crystal; symmetry; case; theory; result
MoSi4Ti3; Cmc21; Ge on the Si site (GeSi) (site 3 of 3), doped with 6.25% germanium; HSEsol; electronic DOS in a window of about ±0.4 eV centered on the Fermi energy 0.435 states/eV per atom
Br4I2Rb2Ti(0 1 0) surface; C2/m; 7.5-Å-thick slab; AM05; conduction band minimum below the vacuum level 4.5 eV